r²SCAN+rVV10 predicts that cubic MgCu₂(100) on a tetragonal ZrSiS(001) substrate has a W_sep of 1.46 J m-2, a minimum atom–atom distance between film and substrate of 2.38 Å and a ΔΦ (MgCu₂ relative to ZrSiS) of -0.55 eV.

r²SCAN+rVV10 gives monoclinic HfZrO₄(001) [ferroelectric hafnia (100)] on an orthorhombic Ca₂Si(001) substrate a W_sep of 1.31 J m-2, a minimum atom–atom distance between film and substrate of 2.30 Å and an interface dipole potential of 1.15 eV.

r²SCAN+rVV10 predicts that P63mc BeO(10-10) on I-42d AgInS2(110) has a W_sep of 0.78 J m-2, a minimum atom–atom distance between film and substrate of 2.16 Å and an interface dipole potential of -0.80 eV.

r²SCAN+rVV10 predicts that trigonal Ti₃O(0001) on a rhombohedral SnSb₂Te₄(0001) substrate (remark: this method failed a lab check: work of separation) has a W_sep of 1.77 J m-2.

r²SCAN+rVV10 predicts that Ga(010) bonded to B₂O₃(01−11) (trigonal boria type) (remark: this method failed a lab check: a work of adhesion's change between two substrates) has a W_sep of 0.22 J m-2, an interfacial work of adhesion (bounded above by 2γ of the metal) of 0.22 J m-2 and a Young–Dupré contact angle of 146 °.

r²SCAN+rVV10 predicts that SnSe(010) [Cmcm] on a cubic AgSbF₆(100) substrate has a W_sep of 0.61 J m-2, a minimum atom–atom distance between film and substrate of 2.56 Å and an interface dipole potential of -1.15 eV.

r²SCAN+rVV10 gives Cd(0001) bonded to BP(110) (zinc blende type) (remark: this method failed its lab check) a W_sep of 0.94 J m-2, an interfacial work of adhesion (bounded above by 2γ of the metal) of 0.92 J m-2 and a Young–Dupré contact angle of 0 °.

r²SCAN+rVV10 predicts that orthorhombic Nb₂B₃(010) on a cubic Cu₂O(111) substrate (remark: this method failed a lab check: work of separation) has a W_sep of 3.72 J m-2.

r²SCAN+rVV10 predicts that cubic Nb₃Pt(110) on a cubic CdTe(110) substrate (remark: this method failed a lab check: work of separation) has a W_sep of 2.09 J m-2.

r²SCAN+rVV10 gives Ia-3 Mg3P2(110) on F-43m InP(110) a W_sep of 1.65 J m-2, a minimum atom–atom distance between film and substrate of 2.48 Å and an interface dipole potential of -0.60 eV.

r²SCAN+rVV10 predicts that orthorhombic Ti₃B₄(001) on a cubic HfO₂(111) substrate (remark: this method failed a lab check: work of separation) has a W_sep of 2.07 J m-2.

r²SCAN+rVV10 predicts that trigonal Sc₂C(01-11) on a rhombohedral AgInO₂(01-12) substrate (remark: this method failed a lab check: work of separation) has a W_sep of 5.07 J m-2.

r²SCAN+rVV10 gives cubic ZrIr₃(100) on an orthorhombic ZrSi(010) substrate a W_sep of 6.61 J m-2, a minimum atom–atom distance between film and substrate of 2.43 Å and a ΔΦ (ZrIr₃ relative to ZrSi) of 0.58 eV.

r²SCAN+rVV10 predicts that In(101) on Si-ended La2SiO5(010) (X1 oxyorthosilicate structure) (remark: this method failed a lab check: a work of adhesion's change between two substrates) has a W_sep of 0.50 J m-2, an interfacial work of adhesion (bounded above by 2γ of the metal) of 0.50 J m-2 and a Young–Dupré contact angle of 91 °.

r²SCAN+rVV10 gives hexagonal Ru(0001) on a cubic Mg₂Ge(111) substrate (remark: this method failed a lab check: work of separation) a W_sep of 2.16 J m-2.

r²SCAN+rVV10 gives cubic Co(111) on a rhombohedral Sb₂Te₃(0001) substrate (remark: this method failed a lab check: work of separation) a W_sep of 1.36 J m-2.

r²SCAN+rVV10 predicts that Os(0001) bonded to Si-terminated RuSi(111) (caesium chloride type) has a W_sep of 4.20 J m-2, an interfacial work of adhesion (bounded above by 2γ of the metal) of 4.20 J m-2, a Young–Dupré contact angle of 81 ° and an interfacial separation of 1.88 Å.

r²SCAN+rVV10 gives tetragonal Ba₄Sb₂O(001) on an orthorhombic LaBO₃(101) substrate a W_sep of 1.18 J m-2, a minimum atom–atom distance between film and substrate of 2.66 Å and an interface dipole potential of 0.64 eV.

r²SCAN+rVV10 predicts that monoclinic Sr₂Ru₃O₁₀(100) on an orthorhombic SrBi₂Ta₂O₉(110) substrate (remark: this method failed a lab check: work of separation) has a W_sep of 1.14 J m-2.

r²SCAN+rVV10 gives orthorhombic PtSi(011) on a hexagonal Al₅C₃N(0001) substrate (remark: this method failed a lab check: work of separation) a W_sep of 1.78 J m-2.

r²SCAN+rVV10 gives cubic Co₂FeSi(100) on a cubic PdSb₂(100) substrate a W_sep of 2.72 J m-2, a minimum atom–atom distance between film and substrate of 2.51 Å and a ΔΦ (Co₂FeSi relative to PdSb₂) of -0.34 eV.

r²SCAN+rVV10 gives Pbcn Mo2C(101) on Pnma BaH2(001) (remark: this method failed a lab check: work of separation) a W_sep of 2.06 J m-2.

r²SCAN+rVV10 predicts that orthorhombic Pd₃Te₂(110) on an orthorhombic CuTe(001) substrate has a W_sep of 0.55 J m-2, a minimum atom–atom distance between film and substrate of 2.77 Å and a ΔΦ (Pd₃Te₂ relative to CuTe) of 0.21 eV.

r²SCAN+rVV10 gives CuAu(101) bonded to BeO(10−10) (wurtzite type) (remark: this method failed a lab check: a work of adhesion's change between two substrates) a W_sep of 0.56 J m-2, an interfacial work of adhesion (bounded above by 2γ of the metal) of 0.56 J m-2 and a Young–Dupré contact angle of 127 °.